Calculated properties

## o-hafnia (space group Pca21), La-F pair (La_{Hf}–F_{O}), in its lowest form at each charge
HSE06 results
remark: not checked against measurements
relaxation volume in charge state -2 with the Fermi level at the valence band maximum: 16.3 Å3
charge-state -2 relaxation volume, Fermi level pinned to the conduction band edge: 13.5 Å3
rate of change of the formation energy with equibiaxial tensile strain in (001), charge -2, Fermi level at the top of the valence band: -202 meV/%
formation energy strain slope, uniaxial tension ∥ [100], q = -2, EF − E_VBM = 0: -47 meV/%